We ran PW6B95-D3(BJ)//ωB97X-D3(BJ) on gas-phase ZnCl2 + (CH3)2NNH2 ⟶ Zn(CH3N(CH3)NH)Cl + HCl and found that its ΔH of reaction at 298 K is 104.2 kJ mol⁻¹.
We ran rev-vdW-DF2 on Ni(tmeda)Cl2 adsorbed on Al/Ni-terminated NiAl(110) precovered with 11.0 H per nm² (1.64 nm² cell, tmeda: tetramethylethylenediamine) and found that its minimum adsorbate–surface Cl–Al distance is 2.32 angstrom, its maximum Ni–N bond distance in the adsorbate is 2.19 angstrom, its maximum C–N bond distance in the adsorbate is 1.48 angstrom, its intramolecular C–C bond length of the adsorbed species is 1.51 angstrom and its intramolecular Ni–Cl bond length of the adsorbed species is 2.40 angstrom.
When an adsorbed tungsten cluster of 3 atoms on clean InP(110) (lowest form found, including any reaction with the surface) is calculated with r2SCAN+rVV10 (remark: this method missed its lab check; may include a change of the surface itself; an atom lies within the surface; the lowest form lies wholly beneath the top layer; it reacts with the surface, and a lower structure may well be missing), the energy per atom relative to the bulk metal is 1.99 eV.
We ran rev-vdW-DF2//r2SCAN+rVV10 on the reaction 1/2 F2(g) → F(surface) on GaAs(110) surface carrying 22.2 adsorbed fluorine atoms per nm², with no adsorbates beforehand (1.35 nm² cell) (remark: r2SCAN+rVV10 missed its lab check on metals; a rebuilt layer, which a real surface needn't reach) and found that its mean reaction energy between zero coverage and this coverage is -3.20 eV and its average ΔE of reaction over the coverage range from 17.7 per nm² to the present coverage is -3.15 eV.
We ran rev-vdW-DF2//r2SCAN+rVV10 on the etch step (*Ge)GeI3 → *GeI + GeI2(g) (GeI2 leaving; once the site has reacted with 2 HI) on Ge(100)-(2×1), with one H on each dimer atom (1.28 nm² cell) (remark: r2SCAN+rVV10 missed its lab check on barriers) and found that its activation energy is 0.41 eV and its overall E_a (max. rise from any state to a later one, incl. desorption) is 0.86 eV.
When the aqueous cleavage of the Si-O bond of Si(OH)3-OAs(OH)2 (a cluster model of arsenic-doped oxide) by HO2⁻ (keeping its O-O bond) (3 further explicit waters, etchant at 1 mol/L, associative path) is calculated with LC-ωPBE-D3(BJ)/SMD//B3LYP-D4 (remark: this method missed its lab check), the Gibbs free energy barrier at 25 °C (largest rise from the reactants or any preceding minimum) is 43.6 kJ mol⁻¹ and the log10 of the pseudo-first-order Eyring rate constant per bond in s⁻¹ at 25 °C and 1 mol/L etchant is 5.2.
When an extra W atom in organosilicate low-k glass (SiCOH) with one methyl group bonded to each Si (charge +1, mean over cells) is calculated with r2SCAN+rVV10 on r2SCAN geometries (remark: not checked against measurements; the glass is a bond-switching model; a saddle is unconfirmed; a lower path may be missing), the migration energy barrier to a distance of 10 Å, referenced to the lowest site is 4.90 eV.
When an O atom (neighbours Ga at 1.89 Å (which has 6 O), In at 2.06 Å (5 O), In at 2.11 Å (5 O)) in amorphous In-Ga mixed oxide with a molar In-to-Ga ratio of 1:2 (defect-free, quenched sample 3, 1 eV broadening, energy scale calibrated to ZnO's measured peak) is calculated with r2SCAN with half a core hole (remark: such values missed their lab check; a learned potential made the glass), the O K-edge absorption onset at a cross section of 0.25 Mb is 531.68 eV, the O K-edge XAS centroid (528–548 eV) is 539.08 eV, the O K-edge XANES peak energy (peak 1 of 2) is 533.2 eV and the O K-edge XAS peak position (peak 2 of 2) is 539.7 eV.
When ZnEt2 adsorbed on Cu(100), with half a layer of Cl in fourfold hollows (c(2×2)) (coverage 0.99 per nm², intact) is calculated with r2SCAN+rVV10 (remark: not checked against measurements), the adsorbate binding energy E_b (more negative = stronger binding) is -0.54 eV.
When interstitial Au in B4C (Cm) is calculated with r²SCAN (remark: the spin is unsure; a lower state may be missing), the unpaired-spin count for q = +2 is 1, the unpaired-spin count for q = +1 is 0.0, the unpaired-spin count for q = -1 is 0.0, the unpaired-spin count for q = -2 is 1 and the unpaired-spin count for q = -3 is 0.0.
We ran PBE0-D3(BJ)//ωB97X-D3(BJ) on the gas-phase protolysis TiCl4 + HBr → TiBrCl3 + HCl (remark: the same calculation in ωB97M-V missed its lab check on activation energies) and found that its Δ‡H at 298 K (singlet PES, referenced to separated reactants) is 41.4 kJ mol⁻¹.
We ran HSE06 on a Hf-for-Ga substitution in 3C-GaP (charge 0, spin 1/2, about D2 symmetry, nucleus: P with 3 Ga at 2.35 to 2.36 Å and 1 Hf at 2.49 Å, 2.49 Å from the atom with the most spin, mean of 4 alike) (remark: the isotropic part lacks core polarization) and found that its ³¹P isotropic hyperfine interaction a_iso is -49.2 MHz and its dipolar ³¹P hyperfine coupling T (A∥ = A_iso + 2T) is 1.84 MHz.
We ran PW6B95-D3(BJ)//ωB97X-D3(BJ) on the gas-phase protolysis NbCl2F3 + HCl → NbCl3F2 + HF (remark: the same calculation in ωB97M-V missed its lab check on transition metals' reaction enthalpies) and found that its ΔH of reaction at 298 K is 21.8 kJ mol⁻¹.
When an O atom (bonded to 3 In and 1 Ga; 2.73 Å from the defect) (the higher in shift of 2 such) at an O vacancy (charge +2; the missing O was bonded to 4 In; nearest metals In at 2.2 Å, In at 2.6 Å, In at 2.7 Å, In at 3.1 Å and In at 3.6 Å) in amorphous In-Ga-Zn oxide (In:Ga:Zn = 3:1:1) is calculated with r²SCAN (remark: not checked against measurements; a learned potential made the glass; without the cell's charged background, about 0.2 eV higher per unit of positive charge; with the core hole its sign may differ), the ΔE_B(O 1s, initial state) with respect to the pristine-film O average is 0.88 eV and the defect-induced initial-state shift in the O 1s binding energy of the same atom is 0.24 eV.
When the gas-phase dissociation PdCpH⁺ (rearranged) → PdCp + H⁺ is calculated with ωB97M-V//ωB97X-D3(BJ) (remark: not checked against measurements; unsure, as CCSD(T) disagrees; a structure keeps a stray imaginary mode), the dissociation energy (T = 0 K) is 9.46 eV.
We ran harmonic transition-state theory on RPBE//rev-vdW-DF2 on the splitting of surface-bound SiH2I2 into surface-bound SiH2I and one iodine adatom on the Si termination of C54-TiSi2(111) precovered with CH3 at an areal density of 10.3 nm⁻² (1.36 nm² cell) (remark: the layer has a lower arrangement that the search missed; the surface itself rearranges; counts from the reactant's rearranged layer; may include a further rebuilding of the surface; the barrier may be too low, as DFT didn't follow the whole path) and found that its log10 of the reactive sticking coefficient at 300 °C, neglecting site blocking by the layer is -22.3.